{"formula": "reaction Rh(cod)* + O* → Rh* + cyclo[CH(O)CH2CH2CHCHCH2CH2CH]* on Rh(211)", "case": "cod: 1,5-cyclooctadiene", "xc": "r2SCAN+rVV10//rev-vdW-DF2", "remark": "this method puts whole depositions too far uphill; the slab's lower magnetic state isn't used", "ΔE of reaction with adsorbates at infinite separation [eV]": 0.92}
{"formula": "the reaction CF2O* → CFO* + F* on Ru(0001)", "xc": "optB88-vdW//rev-vdW-DF2", "remark": "not checked against measurements", "ΔE of reaction with adsorbates at infinite separation [eV]": -0.93}